Calculated properties

## Al(C2H5)3 adsorbed on Al-terminated RuAl(100) precovered with 3.1 (Cp) per nm², periodic surface cell of 1.61 square nanometres
r2SCAN+rVV10//rev-vdW-DF2 results
remark: the same calculation in rev-vdW-DF2 missed its lab check on clean surfaces; the clean surface's cell may differ in width; it binds differently on the clean surface
E_ads − E_ads(clean surface), positive if weaker: 0.94 eV

## cubic Y2O3, silicon–zirconium defect pair (Si_{Y}–Zr_{Y}), charge +1, spin 1/2, on the Y site with 6 O at a mean 2.28 Å and the Y site with 6 O at a mean 2.28 Å, about C1 symmetry, nucleus: O with 4 Y at 2.24 to 2.31 Å, 4.25 Å from the atom with the most spin
PBEsol on HSE06 geometries results
remark: this charge is never the stable one
isotropic ¹⁷O hyperfine constant A_iso: -11.2 MHz
uniaxial hyperfine constant b of the oxygen-17 nucleus (A∥ = a + 2b): -2.10 MHz
¹⁷O quadrupolar coupling constant CQ: -0.94 MHz
Voronoi spin population of the atom: 0.043 electrons

## CaF2(111) slab, reaction Ca* + 2 F* + 2 SiI4(g) → Ca vacancy + CaI2(g) + 2 SiFI3(g) at a top Ca atom (originally bonded to 7 F), in-plane supercell area: 1.52 nm2
HSE06-D3(BJ)//r2SCAN+rVV10 results
remark: r2SCAN+rVV10 missed its lab check on which materials etch
net reaction energy per atom removed: 4.89 eV

## ordered Hf0.5Zr0.5O2 (space group Pc), aluminum–fluorine defect pair (Al_{Zr}–F_{O}), polar orthorhombic phase, Hf and Zr in alternate (001) planes, charge +1, spin 1/2, on the O site with 2 Hf and 1 Zr at a mean 2.11 Å, about C1 symmetry, nucleus: Al with 5 O at 1.87 to 1.97 Å, part of the defect, 1.89 Å from the atom with the most spin
HSE results
remark: a lower, rearranged state exists; the isotropic part lacks core polarization
²⁷Al isotropic hyperfine coupling constant: -33.8 MHz
axial part b of the aluminum-27 hyperfine interaction (A∥ = A_iso + 2b): 0.85 MHz

## 4-atom Mg cluster on bare CoSi2(111), ending in a Si-Co-Si trilayer, adsorbed without reacting with the surface
RPBE results
remark: the same calculation in r2SCAN+rVV10 missed its lab check
total energy difference, heaped or upright configuration minus flat-lying configuration: 0.87 eV

## amorphous Ga2O3, Ga atom (bonded to 4 O at 1.85 to 1.87 Å), defect-free, quenched sample 6
r2SCAN with semicore states results
remark: such values missed their lab check; a learned potential made the glass; the sign means little, as η is near 1
C_Q(⁷¹Ga): -20.3 MHz

## bare Al(111), Ga atom (in C4H10Ga; bonded to 2 C, and to 3 Al of the surface) of reacted GaEt3 (split into C4H10Ga (on Al) and C2H5 (on Al)), coverage 0.91 per nm²
PBEsol ΔSCF on r2SCAN+rVV10 geometries results
remark: its lab check passed, but had no case like this; its calibration, in a metal, may not carry over; other products may be lower
Ga 2p3/2 core-level binding energy relative to EF (calibrated against one experimental peak): 1116.10 eV

## Mn diffusion along the symmetric tilt grain boundary of hcp Ru with boundary plane (11-24) and tilt axis [1-100]
RPBE results
remark: the same calculation in r2SCAN missed its lab check
excess energy of Mn on a substitutional site over the most favorable Mn configuration there: 0.00 eV
energy difference between the substitutional Mn–vacancy pair on Ru sites and the most stable state of Mn there: 1.18 eV
energy of the Mn interstitial/interstitialcy relative to the lowest-energy Mn configuration there: 0.27 eV

## Sr+Sn co-substituted GaN in the zinc blende structure (cation site fractions: Sr 12.5%, Sn 12.5%), stress-free, Ga36Sr6Sn6N48 SQS supercell, one configuration
r2SCAN+rVV10 results
remark: not checked against measurements
unit-cell dimension a: 4.670 Å

## amorphous mixed oxide of indium, gallium and zinc in the atomic proportions 3:2:1, O atom (bonded to 1 In, 1 Ga and 1 Zn; 2.78 Å from the defect) at an O vacancy holding one H (charge +1; as H on metal; the missing O was bonded to 1 In, 2 Ga and 1 Zn; nearest metals Ga at 1.8 Å, In at 2.0 Å, Ga at 2.6 Å, Zn at 3.1 Å and Ga at 3.2 Å)
HSE06 on r2SCAN geometries results
remark: such values missed their lab check; a learned potential made the glass
¹⁷O quadrupole coupling C_Q (eQV_zz/h): 6.03 MHz

## wurtzite GaN (space group P6_3mc), niobium incorporated on the gallium sublattice (Nb_{Ga}), charge +1, spin 1/2, about C1 symmetry, nucleus: Ga with 4 N at 1.93 to 1.98 Å, 3.16 Å from the atom with the most spin
r2SCAN on HSE06 geometries results
⁶⁹Ga quadrupole coupling constant: 15.2 MHz
Voronoi spin population of the atom: 0.008 electrons

## HfC (space group Fm-3m), Ir migration by the interstitial mechanism
r²SCAN results
remark: not checked against measurements
migration barrier in all three dimensions: 1.78 eV
highest saddle-point energy along the Ir diffusion path relative to bulk Ir: 9.90 eV
relative energy of the true interstitial configuration, referenced to the most stable configuration with the atom on a host site: 0.79 eV
activation energy for migration as a true interstitial, with no stop on a host atom's site: 0.99 eV

## gaseous Sb(SMe)3⁺, doublet, cation of: tris(methanethiolato)antimony
ωB97X-D3(BJ) results
Sb partial atomic charge (Hirshfeld): 0.45 e
least positive Hirshfeld charge on one methanethiolato ligand: 0.09 e
most positive Hirshfeld charge on one methanethiolato ligand: 0.24 e
Hirshfeld spin on Sb: 0.00
lowest Hirshfeld spin population on one methanethiolato ligand: -0.01
highest Hirshfeld spin population on one methanethiolato ligand: 0.51

## (0001)-oriented β-Si3N4 covered by NH2 and NH species at respective areal densities of 6.0 and 6.0 per nm², etch step (*N)2(*NH)Sn(NH2) + HF(g) → (*N)2(*NH)SnF + NH3(g) (HF replacing NH2; Sn in place of the reacting Si atom), lateral cell size: 1.50 nm²
transition-state theory on RPBE//r2SCAN+rVV10 results
remark: r2SCAN+rVV10 missed its lab check on barriers
log base 10 of the number of barrier crossings per second per open site from the gas at 600 °C and 1 Torr: 3.3
log10 k (k in s⁻¹, reaction from the adsorbed state, 25 °C): 6.3
log10 k (k in s⁻¹, reaction from the adsorbed state, 250 °C): 9.0
log10 k (k in s⁻¹, reaction from the adsorbed state, 600 °C): 10.5

## cyclo[CH2CH2CH2CH2CH2CH2] adsorbed on Si/Ti-terminated Ti5Si3(0001)
RPBE//rev-vdW-DF2 results
remark: the same calculation in rev-vdW-DF2 missed its lab check; the program warned about an electronic state
ΔE_ads (negative for stable adsorption): 0.27 eV
formation energy referenced to gas-phase CH4 and H2: 4.98 eV

## amorphous mixed oxide of indium, gallium and zinc in the atomic proportions 1:4:1, O atom (bonded to 1 In and 2 Ga; 3.38 Å from the defect) at an O vacancy (charge 0; the missing O was bonded to 3 In and 1 Ga; nearest metals Ga at 1.6 Å, In at 1.8 Å, In at 2.6 Å, In at 2.7 Å and Ga at 3.2 Å)
LAK on r2SCAN geometries results
remark: such values missed their lab check; a learned potential made the glass
¹⁷O quadrupole coupling C_Q (eQV_zz/h): 6.14 MHz